HISS predicts that Si_db (back-bonded to two Si and one O) in the vicinity of the interface of HfO2/SiO2 on a Si(001) substrate (model no. 2) (0.5 Å into the Si from interface 1, the upper (001) face of Si against SiO2, total charge 0, reaction: Si• + H2O → Si-OH + H) (remark: one path at one site in one model; the released atom ends up bonded, not free; not checked against measurements) has an EIS relative to neutral DB + H2O(g) of -0.17 eV, an apparent reaction barrier measured from the isolated neutral dangling bond and gaseous H2O of 0.39 eV and an EFS − E(DB⁰) − E(H2O, gas) of -1.94 eV.
r2SCAN+rVV10 predicts that the Si dangling bond with one Ge, one O and one Si neighbour near the interface of HfO2/SiO2 on (001)-oriented Si0.75Ge0.25 strained to Si (0.6 Å into the Si0.75Ge0.25 from interface 1, the upper (001) face of Si0.75Ge0.25 against SiO2, total charge 0, reaction: Si• + H2O → Si-OH + H) (remark: one path at one site in one model; the released atom ends up bonded, not free; an end point may not be fully relaxed; the path dips below its start; not checked against measurements) has an EIS relative to neutral DB + H2O(g) of -0.33 eV.